The (010) surface of Ba2SrSi6 in C2/m (8.0 Å film) was studied in PBEsol, where its work function Φ equals 3.33 eV.
The (111) surface of L12 LaPd3 in Pm-3m (4.8 Å film) was studied in PBEsol, where its work function Φ equals 3.38 eV.
A (001) slab of rock-salt indium monotelluride (6.3 Å film) was studied in PBE, where its work function Φ equals 4.33 eV.
Within LDA, a sheet of TiSSe in P3m1 (1 layer) (remark: doubtful) is found to have a work function Φ of 5.61 eV.
Within rev-vdW-DF2, a two-dimensional crystal of HfTaS₂Te₂ in P2/m (2 layers) is found to have a work function Φ of 4.79 eV.
Zn substituting for Bi in a sheet of Bi2Te3 (25% Zn) was studied in WC (remark: doubtful), where its work function Φ equals 5.48 eV.
A (110) slab of titanium palladium silicide (TiPdSi) in F4̄3m (6.2 Å film) was studied in WC, where its work function Φ equals 3.87 eV.
Within PBE, a (112̄0) slab of lutetium platinum bismuth antimonide (Lu₂Pt₂BiSb) in R3m (6.9 Å film) (remark: doubtful) is found to have a work function Φ of 3.60 eV.
The (100) surface of MoReNi4 in C2/m (7.6 Å film) was studied in PBE, where its work function Φ equals 5.15 eV.
A (10-10) film of AuSn (about 8 Å thick, with Ag for the outermost Sn) was studied in PBE, where its work function Φ equals 4.41 eV.
A sheet of W4As3Te2I3 in Pm (1 layer) was studied in LDA (remark: doubtful), where its work function Φ equals 4.72 eV.
A (001) slab of bcc chromium (7.0 Å film) was studied in vdW-DF2 (remark: doubtful), where its work function Φ equals 3.49 eV. In experiments on Cr (bcc, Im-3m), the work function is 4.6 eV.
Within r²SCAN, a (101̄0) slab of delta′-niobium nitride (10.2 Å film) is found to have a work function Φ of 3.80 eV. When NbN (phase not stated) is measured, the work function is 3.92 eV.
Within LDA, a film, in (101) orientation, of dihafnium silicide (about 10 Å thick, with Ge for the outermost Si) is found to have a work function Φ of 3.78 eV.
Within r2SCAN+rVV10, a two-dimensional crystal of GeIn₂Te₄ in R3̄m (1 layer) is found to have a work function Φ of 5.33 eV.
A (101̄0) slab of platinum diantimonide in P3̄m1 (13.8 Å film) was studied in optB88-vdW, where its work function Φ equals 4.70 eV.
A (101̄0) slab of MoAl₅ intermetallic in P6₃22 (4.3 Å film) was studied in PBE, where its work function Φ equals 4.40 eV.
A film, in (010) orientation, of LaPt₂GeSi (about 11 Å thick ({100} on the underlying tetragonal axes)) was studied in r2SCAN+SOC, where its work function Φ equals 4.07 eV.
A film, in (100) orientation, of magnesium iron fluoride (MgFeF₄) (about 10 Å thick ({110} on the underlying tetragonal axes), with Br for the outermost F) was studied in r²SCAN (remark: doubtful), where its work function Φ equals 5.18 eV.
A two-dimensional crystal of tantalum disulfide was studied in WC, where its work function Φ equals 5.11 eV.
Within PBEsol+SOC, a film, in (010) orientation, of NiCu₂ intermetallic (about 7 Å thick) is found to have a work function Φ of 4.85 eV.
Within PBEsol, a (001) slab of C54-titanium disilicide (4.3 Å film) is found to have a work function Φ of 4.05 eV. Measurements on TiSi2 (Fddd) find a work function of 3.95 eV.
The (010) surface of WP2 in Cmc21 (16.7 Å film) was studied in PBEsol, where its work function Φ equals 4.96 eV.
Within r2SCAN+D3(BJ), a two-dimensional crystal of C₂As₂Te in P3̄m1 (1 layer) is found to have a work function Φ of 4.80 eV.
The (001) surface of rock-salt ZrN in Fm-3m (6.9 Å film) was studied in LDA, where its work function Φ equals 2.47 eV. When ZrN (Fm-3m) is measured, the work function is 3.9 eV.
Within PBEsol, a (112̄0) slab of tantalum niobium nitride (TaNbN) in P3m1 (7.7 Å film) is found to have a work function Φ of 3.68 eV.
A film, in (010) orientation, of LiBC₅ (about 12 Å thick ({10-10} on the underlying hexagonal axes), with Ge for the outermost C) was studied in PBE, where its work function Φ equals 3.45 eV.
Within PBE, a (110) slab of IrCoNiCu intermetallic in Pmm2 (4.2 Å film) is found to have a work function Φ of 5.07 eV.
A (110) slab of TiNi₂Al intermetallic in Fm3̄m (8.3 Å film) was studied in r²SCAN, where its work function Φ equals 4.29 eV.
Within PBEsol, a (110) slab of γ-titanium aluminide in P4/mmm (8.0 Å film) is found to have a work function Φ of 4.11 eV.
Within r2SCAN+rVV10, the (10-10) surface of hcp Y in P63/mmc (15.6 Å film) is found to have a work function Φ of 3.46 eV. Experiment gives Y (hcp, P63/mmc) a work function of 3.1 eV (polycrystal).
The (010) surface of PtPdGeSi in Pmc21 (18.3 Å film) was studied in r2SCAN+SOC, where its work function Φ equals 4.23 eV.